Simulation summary

HfIrAl5 in P4/mmm; HISS; DOS near E_F (about ±0.4 eV) 0.244 states/eV per atom
Ru5Pt7 in Cm; OFR2; DOS near E_F (about ±0.4 eV) 1.047 states/eV per atom
CsH2N, film with its surfaces parallel to the (110) planes, slab thickness of about 10 Å, indexed in the ordered cell, H atoms nearest the surface replaced with Li; PBEsol; VBM depth below vacuum 1.60 eV
Zr4NiP(101) surface in P4/mcc, 8.1 Å thick film; GAM; DOS near E_F (about ±0.2 eV) 1.032 states/eV per atom
Ti2Pd3(010) surface in Cmcm, 9.4 Å thick film; PBEsol; surface energy σ 1.79 J m-2
Ti6Ta2Mo(0001) surface in P-3, 5.6 Å thick film; r²SCAN (remark: doubtful: the cells may differ in a second way, such as a distortion that only some of them made, so their differences needn't come from the stated change); DOS near E_F (about ±0.2 eV) 1.600 states/eV per atom
Mg14CuAl in P-6m2, neutral Al-on-Mg antisite (next to 12 Mg), 48-atom cell, from the pure elements; MS0 (remark: doubtful: it includes the strain energy of another functional's geometry); ΔE_f -0.05 eV
Sr2AuBi(110) surface in Fm-3m, 13.9 Å thick film; HSE06; avg. NN distance r_NN 3.354 angstrom; film thickness (nucleus to nucleus) 11.47 angstrom; minimum nearest-neighbour distance 3.260 angstrom
W9Mo2Si16 in C2, middle pair; r²SCAN; computed E_LUMO − E_HOMO 0.000 eV
chalcopyrite-type ZnGeP2; HSE06; arithmetic mean of the Voigt and Reuss shear moduli 53.66 GPa; Young's modulus (Voigt–Reuss–Hill average) 132.4 GPa; second-order elastic constant C11 132.9 GPa; second-order elastic constant C12 56.30 GPa; second-order elastic constant C13 59.12 GPa; second-order elastic constant C33 132.8 GPa
HfZr2SnS8 in P3m1, S-site Br (site 1 of 8), 1 in every 24 substituted; r2SCAN+D3(BJ) (remark: doubtful: the moment doesn't fit the electron count, so bands are partly filled on this k-mesh); total spin moment per cell 0.600 μ_B; maximum local spin moment 0.050 μ_B
Ti2VSi2 in P4/mbm; PBEsol+DMFT; computed bandgap 0.00 eV
GaAlGe(110) surface in F-43m, 8.8 Å thick film; r²SCAN; surface energy σ 0.68 J m-2
HCuTlSO5 in P21/m, neutral O vacancy (site 1 of 4), 36-site supercell, all Δμ = 0 relative to the elemental phases; AM05 (remark: doubtful: it includes the strain energy of another functional's geometry); ΔE_f 2.65 eV
WMoSSe3 in Pmm2, Sb substituting for S, 1 in 8; r2SCAN+D3(BJ); unit-cell edge length a 3.286 angstrom; unit-cell edge length b 12.86 angstrom; lattice constant c 5.683 angstrom; mean dopant-site bond length (CN = 3) 2.737 angstrom; per-atom volume change ΔV/V_0 0.668 %
RbKNaSb(10-10) surface in P-3m1, 4.9 Å thick film; r2SCAN+SOC (remark: doubtful: it includes the strain energy of another functional's geometry); surface energy σ 0.27 J m-2